First-principles data

Within PET-OMAD-S (machine-learned potential), the rubidium strontium cadmium arsenide Rb₂SrCdAs₂ in P4̄m2 (remark: without LO-TO splitting) is found to have a highest optical phonon frequency at Γ of 192 cm⁻¹.
Within Tersoff (force field), BeO in P42/mnm (-1% biaxial strain in the (001) plane) (remark: without LO-TO splitting) is found to have a highest optical phonon frequency at Γ of 2059 cm⁻¹. Experiment gives unstrained BeO (bromellite, P63mc) a highest zone-centre phonon of 1097 cm⁻¹ (Raman).
the Sc-Pd compound Sc₄Pd₃ in R3̄m was studied in hybrid DFT (HSE06) (remark: without LO-TO splitting), where its highest optical phonon frequency at Γ equals 250 cm⁻¹.
W3Mo3Ni2 in P4mm was studied in hybrid DFT (HSE06) (remark: without LO-TO splitting), where its highest optical phonon frequency at Γ equals 264 cm⁻¹.
Within DFT-PBEsol, the rubidium niobium vanadium sulfide Rb₂NbVS₄ in P6̄m2 (remark: without LO-TO splitting) is found to have a highest optical phonon frequency at Γ of 428 cm⁻¹.
the V-Zn-Cd-In compound VZnCd₂In₃ in C2/m was studied in DFT-PBEsol (remark: without LO-TO splitting), where its highest optical phonon frequency at Γ equals 217 cm⁻¹.
the Ta-Co-Cu-Al compound Ta₄CoCu₃Al₄ in Amm2 was studied in EAM (force field) (remark: without LO-TO splitting), where its highest optical phonon frequency at Γ equals 429 cm⁻¹.
FeCo2S4 in C2/m was studied in SevenNet-l3i5 (machine-learned potential) (remark: without LO-TO splitting), where its highest optical phonon frequency at Γ equals 375 cm⁻¹.
Within MACE-MPA-0 (machine-learned potential), Ba2Cu3 in R-3m (remark: without LO-TO splitting) is found to have a highest optical phonon frequency at Γ of 125 cm⁻¹.
Within DFT-PBEsol, MgLi₂SiSe₄ in I4̄2m (remark: without LO-TO splitting) is found to have a highest optical phonon frequency at Γ of 443 cm⁻¹.
Within HSE06+D3(BJ), C₈H₆Te₂ in P2₁/c (remark: without LO-TO splitting) is found to have a highest optical phonon frequency at Γ of 3242 cm⁻¹.
Within DFT-PBEsol, MgCd₃SeTe₃ in Cm (remark: without LO-TO splitting) is found to have a highest optical phonon frequency at Γ of 269 cm⁻¹.
V4CrMn in P4/mmm was studied in PET-OMat-S (machine-learned potential) (remark: without LO-TO splitting), where its highest optical phonon frequency at Γ equals 329 cm⁻¹.
the Fe-Co-Ni compound Fe₄CoNi₁₅ in P4/mmm was studied in DFT (r2SCAN) (remark: without LO-TO splitting), where its highest optical phonon frequency at Γ equals 293 cm⁻¹.
manganese sesquioxide (Mn₂O₃) in R3̄ (-1% equibiaxial strain in (0001)) was studied in DFT-PBEsol (remark: without LO-TO splitting), where its highest optical phonon frequency at Γ equals 594 cm⁻¹.
Within SevenNet-0 (machine-learned potential), the Mn-Co-Mg compound Mn₂CoMg in F4̄3m (remark: not the ground state; without LO-TO splitting) is found to have a highest optical phonon frequency at Γ of 263 cm⁻¹.